formula; symmetry; theory; volume [Å³ per atom]
ZrFeTe; F4̄3m, #216; r2SCAN+rVV10; 18
MnMg₂PBr₃; P3̄m1, #164; r2SCAN+rVV10; 23
Os₂EuGe₂; I4/mmm, #139; DFT (r2SCAN); 18
TlHg₃Sr₄; P4/mmm, #123; DFT (r2SCAN); 32